amorphous InGaZnO4 (cooled at 3 K/ps), Zn atom (neighbours O at 1.94, 1.97, 2.02 and 2.06 Å; H at 1.81 Å; nearest metal Ga at 2.85 Å; 1.81 Å from the defect) at interstitial H (charge 0; as H on metal; nearest metals Zn at 1.8 Å, Zn at 1.9 Å, Ga at 2.5 Å, Zn at 2.8 Å and Ga at 3.2 Å) by LAK on r²SCAN geometries (remark: a learned potential made the glass; the structure isn't a minimum in HSE06; the isotropic part lacks core polarization; this form is never the stable one in HSE06) -> contact hyperfine coupling to the Zn-67 nucleus -65.4 MHz, principal ⁶⁷Zn HFCC (smallest in magnitude) -50.5 MHz, principal value of A(⁶⁷Zn) with the second-largest magnitude -62.1 MHz, ⁶⁷Zn hyperfine coupling Azz (largest-magnitude principal value) -83.4 MHz
amorphous Si3N4 with 4.3 NH2 and 4.3 NH per nm², carrying the product of Mo(C6H6)2 → Mo(C6H6)* + C6H6, reaction Mo(C6H6)* + H2 → MoH(C6H6)* + H* (with that H on an atom that held the fragment, with further changes of bonds), 1.16 nm² cell, gas at 10 Pa by transition-state theory on HSE06-D3(BJ)//r²SCAN+rVV10 (remark: not checked against measurements; a lower path may exist; its edge-sharing tetrahedra may be unusually reactive; one patch of a glass that a learned potential made; other bonds change too; the precursor's own reaction is doubtful; the slab has a lower form) -> log10 kr (reverse reaction, kr in s⁻¹) at 250 °C 1.5
alpha-quartz silica (space group P3_221), V_Si-H_i associate, charge -3, atom: O with 1 Si at 1.54 Å, 1.7 Å from the defect by r²SCAN ΔSCF (remark: such values missed their lab check; an unsure alignment) -> O 1s core-level binding energy shift from the defect-free crystal -5.90 eV, O 1s initial-state CLS vs. defect-free bulk -5.32 eV
hydroxylated monoclinic HfO2(-111), with 2.3 terminal OH and 2.3 bridging OH per nm², then modified (OH replaced by Cl: 3.1 per nm²), recoil ejection of Cl from the surface, kick along the outward normal to the Cl atom, which has 2 Cl-Hf bonds to the surface and lies 0.28 Å below the highest atom, 1.31 nm² cell at 0 K by r²SCAN molecular dynamics (remark: not checked against measurements; the fragment may still share charge with the slab where its flight was stopped) -> minimum recoil energy for ejection 6.55 eV, threshold recoil energy normalized to the frozen-atom removal energy 1.15
IrAl (space group Pm-3m), randomly placed interstitial N atoms, 2.8 per 100 lattice sites, begun on the site that a DFT search chose, atoms at rest, averaged over directions by LDA + Kubo-Greenwood on PBEsol geometries (remark: not checked against measurements; over 15% unsure, as the sampled cells differ; the extrapolation to zero broadening is over 20% unsure; spin-orbit coupling, which is left out, would probably raise it; the interstitials may not be on their most stable site; another site could change it twofold or more; many interstitials left their starting site) -> residual (zero-temperature) resistivity 59.7 uOhm cm, residual resistivity per unit defect concentration 21 μΩ cm per % of sites
stack of HfO2/SiO2 on Si0.75Ge0.25(001) strained to Si, interface 2, the first interface of SiO2 with HfO2 by HISS (remark: one small model of the interface; the alloy is an ordered stand-in; the same calculation in HSE06 missed its lab check) -> valence band maximum of amorphous SiO2 relative to that of amorphous HfO2 -0.39 eV, electron barrier height from the amorphous SiO2 CBM to the amorphous HfO2 CBM -1.79 eV
otherwise H-covered Si(110), reaction Si2H6(g) → Si2H5* + H* (dissociative adsorption) at two bonded surface atoms (bare Si and bare Si), 1.25 nm² cell by HSE06-D3(BJ)//r²SCAN+rVV10 (remark: not checked against measurements) -> precursor-state adsorption energy before reaction (negative = bound) -0.65 eV, energy of the product relative to the separated reactants -2.57 eV
Ru(dmbd)(CO)3 adsorbed on Ru(0001) precovered with 1.3 dmbd per nm², 1.59 nm² cell, dmbd: 2,3-dimethylbutadiene by r²SCAN+rVV10//rev-vdW-DF2 (remark: the same calculation in rev-vdW-DF2 missed its lab check on clean surfaces; a ligand is bound by another atom than usual) -> ΔE_ads (negative for stable adsorption) -4.31 eV
Σ75 (7-51)[11-2] symmetric tilt grain boundary in rock-salt TiN by DFT (PBEsol) (remark: not checked against measurements) -> W_sep (work of separation) 3.29 J/m2
initially bare amorphous Al2O3 surface at an adsorbed HF coverage of 0.9 nm⁻², 1.11 nm² cell by r²SCAN+rVV10 (remark: a rebuilt layer, which a real surface needn't reach; one patch of a glass that a learned potential made) -> avg. Bader partial charge, added H on 1 O 0.62 e, mean H-O bond length for added hydrogen bonded to 1 O 0.959 Å
non-crystalline Ga2O3, O atom (bonded to 3 Ga; 2.38 Å from the defect) at interstitial H (charge -1; as a hydroxyl; nearest metals Ga at 2.4 Å, Ga at 2.4 Å, Ga at 2.8 Å, Ga at 3.0 Å and Ga at 3.3 Å) by HSE06 on r²SCAN geometries (remark: such values missed their lab check; a learned potential made the glass; metals trap two of the electrons, and in HSE06 such forms are almost never as stable as charge +1; includes a lasting rearrangement of the glass) -> NQCC C_Q for ¹⁷O 5.69 MHz
reaction Al(iPr-amd)I* → Al(iPr-amd)* + I* on Al-terminated θ-CuAl2(001), iPr-amd: N,N'-diisopropylacetamidinate by r²SCAN+rVV10//rev-vdW-DF2 (remark: this method puts whole depositions too far uphill) -> surface reaction energy ΔE, each adsorbate in its own cell -0.06 eV
slab of Al0.25Ga0.75N with Si3N4-covered polar faces, Si atom (bonded to 3 N at 1.73 to 1.76 Å and 1 Si at 2.62 Å; 1.6 Å from the defect's centre; 4.0 Å into the amorphous Si3N4 from the interface at the metal face (0001) of Al0.25Ga0.75N) at an N vacancy (charge +1; 3.4 Å into the amorphous Si3N4 from the interface at the metal face (0001) of Al0.25Ga0.75N) in a stack by HSE06 hybrid DFT (remark: one small model of the interface) -> IAO partial charge on Si in the ground state 1.11 e
aqueous conversion of [Co(NH3)6]²⁺ (octahedral, quartet) to [Co(NH3)6]²⁺ (octahedral, doublet) by r²SCAN-D4/SMD//B3LYP-D4 with no outer waters (remark: not checked against measurements) -> standard Gibbs energy change at 25 °C 22.2 kJ/mol
the aqueous cleavage of the Si-N bond of SiH2(NH2)-NHSiH3 (a cluster model of hydrogen-rich nitride or polysilazane) by HF, 3 further explicit waters, etchant at 1 mol/L, an alternative to the lowest path found, associative path by r²SCAN-D4/SMD//B3LYP-D4 (remark: this method missed its lab check; ωB97M-V's Si-N barriers are far below those from measured etch rates) -> free energy of activation ΔG_act (25 °C, max. rise from reactants or any prior minimum) 73.2 kJ/mol
V_O defect in a stack of a-SiO2 sandwiched between TiN(001) electrodes, with added O at an areal density of 1.7 nm⁻², 3.8 Å from the electrode's outer plane at interface 2, in the amorphous SiO2, at a site bonded to 2 Si, 8.6×10¹³ per cm² by HSE06 hybrid DFT (remark: one site in one model; only its sign was checked against measurements) -> electron injection barrier shift (positive = EWF increase) -0.09 eV
zirconium nitride (space group Fm-3m), Cl diffusing interstitially, at rest Cl takes a site of N and pushes that atom out, at the highest saddle for diffusion in three dimensions, Cl next to 4 Zr and 4 N, host N displaced off the lattice sites by r2SCAN meta-GGA -> net Bader charge of chlorine -0.82 e, QTAIM atomic basin volume of Cl 14.1 Å^3
gas-phase dissociative electron attachment e⁻ + SiEtF2 → SiF2⁻ + C2H5 by PBE0-D3(BJ)//ωB97X-D3(BJ) (remark: not checked against measurements) -> Eth (thermochemical, 0 K) 1.29 eV
non-crystalline In-Ga oxide of metal composition In:Ga = 3:1, O atom (neighbours In at 2.08 Å (which has 4 O), In at 2.09 Å (4 O), In at 2.18 Å (6 O); 2.89 Å from the defect) at an O vacancy holding one H (charge 0; as H on metal; the missing O was bonded to 2 In and 1 Ga; nearest metals In at 2.0 Å, In at 2.1 Å, In at 3.4 Å, In at 3.5 Å and In at 3.7 Å) by r2SCAN meta-GGA (remark: a learned potential made the glass; this form is never the stable one in HSE06) -> s-channel spin population in the atom's projector augmented-wave sphere 0.011 electrons, p-orbital spin population in the atom's PAW sphere 0.130 electrons
isolated system of one neutral scandium atom and one neutral gallium atom, lowest electronic state found, relative to the separate atoms by scalar-relativistic ωB97M-V (remark: not checked against measurements) -> E_int at R = 0.5 Å 1166.5 eV, E_int at R = 0.6 Å 623.1 eV, E_int at R = 0.7 Å 363.7 eV, E_int at R = 0.8 Å 227.7 eV, E_int at R = 0.9 Å 148.2 eV, E_int at R = 1 Å 97.67 eV
Cu (space group Fm-3m), In on Cu's site at the 1/2⟨110⟩ edge dislocation, Burgers vector 1/2⟨110⟩, line along ⟨112⟩, glide plane (111), one defect per 8.7 Å of line by r²SCAN on PBEsol geometries (remark: this method missed its lab check) -> binding energy to the dislocation (positive = attractive) 0.44 eV
hydrogenated amorphous silicon carbonitride (a-SiCN:H, 21 at.% H, Si46N32C26H28 cell), one triplet O2 molecule, at one cell's bottleneck, in a ring of 9 Si, 4 C and 5 N atoms, centred 1.37 Å from the nearest atom of the undisturbed glass, closest contact O to H 1.74 Å, at the transition state by r²SCAN+rVV10 (remark: the glass is a bond-switching model; the search can miss sites where the gas takes an electron or reacts; for the intact gas, which may also react with the glass; another electronic state may be lower) -> molecular Bader charge -0.19 e, proportion of the isolated molecule's spin that remains localised on it 0.89, intramolecular bond distance 1.238 Å, maximum displacement magnitude among the glass matrix atoms 0.90 Å, glass strain energy 0.70 eV
substitution step from [B(OH)3] + H2O2 to [B(HO2)(OH)2] + H2O in water, ligand, in any protonation state: peroxide by ωB97M-V/C-PCM//B3LYP-D4 with no outer waters (remark: not checked against measurements, and ωB97M-V/SMD's mean absolute error on binding constants is 8.1 log units) -> log K at 25 °C -2.3
Ir(111) surface with a 1/4 ML (2×2) oxygen overlayer in fcc hollow sites, C atom (bonded to H, 2 C and Zr; one of 5 alike) of intact adsorbed ZrCp(NMe2)3, coverage 0.98 per nm² by RPBE ΔSCF on r²SCAN+rVV10 geometries (remark: not checked against measurements) -> core-level C 1s binding-energy shift (relative to C bonded to H, 2 C and Zr in gaseous ZrCp(NMe2)3, after adding the adsorbate-free surface's work function) 0.19 eV
amorphous In-Ga-Zn oxide (In:Ga:Zn = 4:1:1), O atom (neighbours In at 2.05 Å (which has 5 O), In at 2.07 Å (5 O), In at 2.14 Å (4 O); 2.44 Å from the defect) at an O vacancy (charge 0; the missing O was bonded to 4 In; nearest metals In at 1.6 Å, In at 2.0 Å, In at 2.2 Å, In at 2.6 Å and Ga at 3.7 Å) by r²SCAN with half a core hole (remark: such values missed their lab check; a learned potential made the glass; it may ionize in a larger cell) -> O K-edge absorption onset shift relative to the same atom without the defect -0.34 eV, change in oxygen K-edge X-ray absorption centroid energy from that of the same atom without the defect -0.34 eV
Co(CH2CHCH)_ads on cobalt (0001) by optB88-vdW//rev-vdW-DF2 (remark: the same calculation in rev-vdW-DF2 missed its lab check) -> formation energy w.r.t. Co(s) + CH4(g) + H2(g) 3.62 eV
the reaction AlCpCl2* → AlCpCl* + Cl* on Al/Co-terminated CoAl(110) by r²SCAN+rVV10//rev-vdW-DF2 (remark: this method puts whole depositions too far uphill; the slab's lower magnetic state isn't used) -> surface reaction energy ΔE, each adsorbate in its own cell -0.20 eV
gas-phase dissociative electron attachment e⁻ + PhCF3 → Ph + CF3⁻, parent molecule: trifluoromethylbenzene by B2GP-PLYP-D3(BJ)//ωB97X-D3(BJ) (remark: not checked against measurements) -> Eth (thermochemical, 0 K) 3.02 eV
SiH3SiH2 adsorbed on Si-terminated Mo5Si3(110) by RPBE//rev-vdW-DF2 (remark: the same calculation in rev-vdW-DF2 missed its lab check) -> E_f (vs. SiH4(g), H2(g)) -0.67 eV
the gas-phase dissociative ionization e⁻ + ZnEt → Zn⁺ + C2H5 + 2 e⁻ by CCSD(T)//ωB97X-D3(BJ) (remark: not checked against measurements) -> Eth (thermochemical, 0 K) 9.89 eV
Si–N bond-breaking reaction between HF2⁻ and a cluster mimicking silicon nitride (Si(NH2)3-NHSiH3) under aqueous conditions, 3 further explicit waters, etchant at 1 mol/L, associative path by LC-ωPBE-D3(BJ)/SMD//B3LYP-D4 (remark: this method missed its lab check; probably overstates the barrier, as another protonated group would leave first; ωB97M-V's Si-N barriers are far below those from measured etch rates) -> free energy of activation ΔG_act (25 °C, max. rise from reactants or any prior minimum) 59.6 kJ/mol, log10(k_Eyring/s⁻¹) per bond at 25 °C with 1 mol/L etchant 2.4
zinc-blende BP (space group F-43m), H on P's site, neutral, H relaxed off the site, 1e20 defects/cm³, 300 K, relaxation-time approximation by HSE06 (partly with r²SCAN force constants) + T-matrix and Boltzmann transport (remark: the same calculation in r2SCAN missed its lab check; from a small supercell, whose images affect the defect strongly) -> frequency below which phonons contribute 50% of κL 2.9 THz, mean free path below which phonons carry 50% of the heat 800 nm